{"formula": "YCoIn2", "sg": "P2/m", "case": "double counting: fixed, bands: r2scan, kelvin: 600", "xc": "r2SCAN+DMFT at 600 K with a fixed double counting, paramagnetic", "paramagnetic DMFT band gap [eV]": 0.0, "largest DMFT instantaneous on-site magnetic moment (z component) [μB]": 1.57}
{"formula": "Co3NiSi8", "sg": "Pm-3m", "xc": "r2SCAN+DMFT at 600 K with a fixed double counting, paramagnetic", "paramagnetic DMFT band gap [eV]": 0.0, "mass renormalisation factor within DMFT": 1.07, "DMFT-calculated electronic heat capacity coefficient per f.u. [mJ/(mol K²)]": 8.4, "largest DMFT instantaneous on-site magnetic moment (z component) [μB]": 1.23, "max. long-lived local moment m_z (DMFT, PM phase) [μB]": 0.03}
{"formula": "Mn2V", "sg": "I4/mmm", "xc": "PBEsol+DMFT at 600 K with a fixed double counting, paramagnetic", "paramagnetic DMFT band gap [eV]": 0.0, "mass renormalisation factor within DMFT": 3.50, "DMFT-calculated electronic heat capacity coefficient per f.u. [mJ/(mol K²)]": 52.3, "largest DMFT instantaneous on-site magnetic moment (z component) [μB]": 2.76, "long-lived local magnetic moment (DMFT) [μB]": 1.92}
{"formula": "Rh8Mn7P", "sg": "Pm-3m", "case": "double counting: fixed, kelvin: 600", "xc": "r2SCAN+DMFT at 600 K with a fixed double counting, paramagnetic", "paramagnetic DMFT band gap [eV]": 0.0, "max. long-lived local moment m_z (DMFT, PM phase) [μB]": 3.91, "largest DMFT instantaneous on-site magnetic moment (z component) [μB]": 4.02}
{"formula": "Au2Cr2C", "sg": "P-3m1", "case": "double counting: fixed, bands: r2scan, kelvin: 600", "xc": "r2SCAN+DMFT at 600 K with a fixed double counting, paramagnetic", "paramagnetic DMFT band gap [eV]": 0.0, "max. long-lived local moment m_z (DMFT, PM phase) [μB]": 0.89, "largest DMFT instantaneous on-site magnetic moment (z component) [μB]": 2.20}
{"formula": "PdCr4", "sg": "I4/m", "case": "double counting: fixed, bands: pbesol, kelvin: 600", "xc": "PBEsol+DMFT at 600 K with a fixed double counting, paramagnetic", "paramagnetic DMFT band gap [eV]": 0.0, "mass renormalisation factor within DMFT": 1.40, "DMFT-calculated electronic heat capacity coefficient per f.u. [mJ/(mol K²)]": 26.5, "max. long-lived local moment m_z (DMFT, PM phase) [μB]": 0.41, "largest DMFT instantaneous on-site magnetic moment (z component) [μB]": 2.07}